Computed values

transition-state theory on ωB97M-V//r²SCAN+rVV10 gives the reaction O-H* + SiH2I2 → O-SiHI2* + H2 at a full inhibitor layer of (dimethylamino)trimethylsilane (bound by SiMe3(NMe2) + H* → SiC3H9* + C2H7N; 2.8 per nm²), less one molecule per cell, on amorphous SiO2 with 4.1 OH per nm² (1.45 nm² cell, gas at 10 Pa) (remark: not checked against measurements; a higher saddle may lie on the way; an unconfirmed saddle; one patch of a glass that a learned potential made; the slab has a lower form; with estimated vibrations) a log10 of net reaction events per site per second at 250 °C, disregarding competing reactions of -13.3, a log10 of net reaction events per site per second at 400 °C, disregarding competing reactions of -10.6 and a log10 of net reaction events per site per second at 550 °C, disregarding competing reactions of -8.8. transition-state theory on r²SCAN+rVV10 gives the reaction O-H* + Hf(NEtMe)4 → O-Hf(NEtMe)3* + HNEtMe (Hf(NEtMe)4 = tetrakis(ethylmethylamido)hafnium) at a full inhibitor layer of ethanol (bound by EtOH + OH* → C2H5O* + H2O; 5.9 per nm²), less one molecule per cell, on amorphous HfO2 with 6.7 OH per nm² (1.19 nm² cell, gas at 10 Pa) (remark: not checked against measurements; crowded by its periodic images; one patch of a glass that a learned potential made; with estimated vibrations) a log10 of net reaction events per site per second at 150 °C, disregarding competing reactions of -21.9, a log10 of net reaction events per site per second at 250 °C, disregarding competing reactions of -19.1 and a log10 of net reaction events per site per second at 350 °C, disregarding competing reactions of -17.2. transition-state theory on r²SCAN+rVV10 gives the reaction AlMe2(OiPr) → AlC4H10O* + CH3* (AlMe2(OiPr) = isopropoxodimethylaluminium) at a full inhibitor layer of aniline (bound by aniline → C6H6N* + ½ H2; 2.7 per nm²) on clean (110) facet of W (1.48 nm² cell, gas at 10 Pa) (remark: not checked against measurements; an unconfirmed saddle; the inhibitors move aside, over an unknown barrier; the product can fall back, so it assumes a further step that takes 1 s; the top may be a constrained point on the way into the layer; with estimated vibrations) a log10 of net reaction events per site per second at 150 °C, disregarding competing reactions of -9.6, a log10 of net reaction events per site per second at 250 °C, disregarding competing reactions of -10.2 and a log10 of net reaction events per site per second at 350 °C, disregarding competing reactions of -11.0.